Simulation summary

[PBEsol] KMgNiO6I (P312), +3.6% biaxial strain in the (0001) plane: total magnetic moment per atom = 0.20 μB per atom
[PBE] LaBiFe2O6 (R32), spins ferromagnetic: total magnetic moment per atom = 0.66 μB per atom
[PBEsol] Ni₄SiPd₃ (Pm), at the lattice parameters of Ni₄SiGe₃: total magnetic moment per atom = 0.13 μB per atom
[PBEsol] Fe₂PtMn (I4/mmm) (remark: not the ground state): total magnetic moment per atom = 2.16 μB per atom